formula  space group  system  functional  result
Ta2N  P-31m  -1.2% uniaxial strain along [1-100]  rev-vdW-DF2  density of states within about 0.2 eV of the Fermi level 0.352 states/eV per atom
RbSbF4  C2  -  HSE06+BSE  binding energy of the lowest direct exciton 1.731 eV; energy of the lowest bright exciton 4.019 eV; refractive index at 589 nm with excitons 1.714